First-principles data

Task: estimate the r²SCAN+rVV10 result for Sr<sub>2</sub>Cu<sub>2</sub>Cl<sub>7</sub> (C2/m).
Answer: hole mass (at 24° from the normal to the ab plane) 1.4 m_e, hole mass (along b) 7.2 m_e and hole mass (at 9° from [10−1]) 7.7 m_e

Q: What does r²SCAN+rVV10 give for K<sub>3</sub>Sm<sub>3</sub>HfS<sub>8</sub> (R-3m)?
A: The hole mass (in the ab plane) is 0.62 m_e and the hole mass (along c) is 7.7 m_e.

Task: estimate the r2SCAN result for RbBa<sub>3</sub>SbO<sub>6</sub> (R-3c).
Answer: hole mass (in the ab plane) 5.5 m_e and hole mass (along c) 12 m_e

Q: What does r²SCAN+rVV10 give for RbNdHgTe<sub>3</sub> (Cmcm)?
A: The hole mass (along a) is 0.18 m_e, the hole mass (along c) is 1.4 m_e and the hole mass (along b) is 1.5 m_e.

Task: estimate the r²SCAN+rVV10 result for CsRbGeI<sub>4</sub> (I4mm).
Answer: hole mass (in the ab plane) 0.087 m_e

Q: What does r2SCAN give for AcAgF4 (P4/mmm)?
A: The hole mass (in the ab plane) is 6.0 m_e and the hole mass (along c) is 35 m_e.

Q: What does r²SCAN+U give for Y<sub>2</sub>CrO<sub>5</sub> (Pnma)?
A: The hole mass (along b) is 0.42 m_e.

Q: What does r²SCAN+rVV10 give for Ca3Bi2 (R-3c)?
A: The hole mass (in the ab plane) is 7.5 m_e and the hole mass (along c) is 0.25 m_e.

Q: What does r²SCAN+U give for RbNiCr<sub>2</sub>O<sub>8</sub> (P-3)?
A: The hole mass (in the ab plane) is 2.4 m_e and the hole mass (along c) is 14 m_e.

Q: What does r²SCAN+U give for MgV<sub>2</sub>O<sub>4</sub> (P1)?
A: The hole mass (at 10° from the normal to the bc plane) is 5.2 m_e and the hole mass (at 10° from b) is 17 m_e.

Task: estimate the r2SCAN result for M'-YTaO<sub>4</sub>.
Answer: hole mass (at 40° from c) 1.4 m_e, hole mass (along b) 3.2 m_e and hole mass (at 40° from the normal to the bc plane) 4.6 m_e

Q: What does r2SCAN give for K<sub>2</sub>Np(PO<sub>4</sub>)<sub>2</sub> (P-3)?
A: The hole mass (in the ab plane) is 29 m_e.

Task: estimate the r2SCAN result for α-Li<sub>5</sub>AlO<sub>4</sub>.
Answer: hole mass (along b) 9.1 m_e, hole mass (along a) 19 m_e and hole mass (along c) 21 m_e

Q: What does r²SCAN+rVV10 give for Rb<sub>2</sub>CaThTe<sub>4</sub> (P2/m)?
A: The hole mass (along b) is 0.59 m_e, the hole mass (at 4° from a) is 1.0 m_e and the hole mass (at 4° from the normal to the ab plane) is 3.1 m_e.

Q: What does r²SCAN+U+rVV10 give for NiC<sub>4</sub>O<sub>4</sub>·6H<sub>2</sub>O (P2<sub>1</sub>/c)?
A: The hole mass (along [101]) is 1.2 m_e and the hole mass (at 25° from c) is 9.3 m_e.

Q: What does r²SCAN+rVV10 give for CsEuBrCl<sub>2</sub> (P4/mbm)?
A: The hole mass (in the ab plane) is 12 m_e and the hole mass (along c) is 50 m_e.

Task: estimate the r²SCAN+rVV10 result for NO<sub>3</sub>Br (P2<sub>1</sub>2<sub>1</sub>2<sub>1</sub>).
Answer: hole mass (along c) 1.4 m_e, hole mass (along b) 1.8 m_e and hole mass (along a) 6.8 m_e

Q: What does r2SCAN give for NaLiCu<sub>2</sub>Cl<sub>4</sub> (I-42m)?
A: The hole mass (in the ab plane) is 3.5 m_e and the hole mass (along c) is 24 m_e.

Task: estimate the r²SCAN+rVV10 result for Cs<sub>4</sub>RbH<sub>5</sub> (R-3m).
Answer: hole mass (in the ab plane) 0.86 m_e and hole mass (along c) 0.90 m_e

Task: estimate the r²SCAN+rVV10 result for BeIn<sub>2</sub>Po<sub>4</sub> (I-4).
Answer: hole mass (in the ab plane) 0.36 m_e and hole mass (along c) 0.46 m_e

Q: What does r²SCAN+rVV10 give for Tl<sub>2</sub>HfBr<sub>4</sub>F<sub>2</sub> (C2/m)?
A: The hole mass (at 20° from [101]) is 0.73 m_e, the hole mass (at 17° from [10−1]) is 2.8 m_e and the hole mass (along b) is 3.5 m_e.

Q: What does r2SCAN give for (NH<sub>4</sub>)<sub>2</sub>Ge<sub>7</sub>O<sub>15</sub> (C2/c)?
A: The hole mass (at 4° from [101]) is 3.4 m_e, the hole mass (at 13° from [10−1]) is 24 m_e and the hole mass (along b) is 49 m_e.

Q: What does r²SCAN+rVV10 give for C15H17Cl2NO (Cc)?
A: The hole mass (along c) is 8.3 m_e.

Q: What does r²SCAN+U+rVV10 give for MnAl<sub>2</sub>Cl<sub>8</sub> (C2/c)?
A: The hole mass (at 8° from the normal to the ab plane) is 8.7 m_e, the hole mass (along b) is 20 m_e and the hole mass (at 8° from a) is 36 m_e.

Task: estimate the r2SCAN result for BaAg<sub>2</sub>TiF<sub>8</sub> (P2/m).
Answer: hole mass (along b) 3.8 m_e, hole mass (at 12° from the normal to the ab plane) 16 m_e and hole mass (at 12° from a) 50 m_e

Q: What does r2SCAN give for orthorhombic LaScO<sub>3</sub> (Pnma)?
A: The hole mass (along a) is 1.7 m_e, the hole mass (along b) is 2.6 m_e and the hole mass (along c) is 3.7 m_e.

Q: What does r²SCAN+rVV10 give for Rb2SmAcSe4 (P2/m)?
A: The hole mass (at 4° from a) is 0.64 m_e, the hole mass (along b) is 0.83 m_e and the hole mass (at 4° from the normal to the ab plane) is 3.2 m_e.

Q: What does r²SCAN+rVV10 give for Li2Ge3Br8 (C2/m)?
A: The hole mass (at 8° from the normal to the bc plane) is 0.76 m_e, the hole mass (at 8° from c) is 1.5 m_e and the hole mass (along b) is 2.5 m_e.

Q: What does r²SCAN+rVV10 give for MgSO3·6H2O (R3)?
A: The hole mass (in the ab plane) is 22 m_e and the hole mass (along c) is 13 m_e.

Q: What does r²SCAN+U give for Li<sub>2</sub>NiW<sub>2</sub>O<sub>8</sub> (P-1)?
A: The hole mass (along [111]) is 1.2 m_e, the hole mass (at 18° from [1−1−1]) is 4.7 m_e and the hole mass (at 16° from [01−1]) is 12 m_e.

Task: estimate the r²SCAN+rVV10 result for AgInTeSe (Cc).
Answer: hole mass (at 14° from the normal to the ab plane) 0.30 m_e, hole mass (along b) 0.68 m_e and hole mass (at 14° from a) 0.72 m_e

Task: estimate the r²SCAN+U result for SrV<sub>10</sub>O<sub>15</sub> (Cmce).
Answer: hole mass (along c) 21 m_e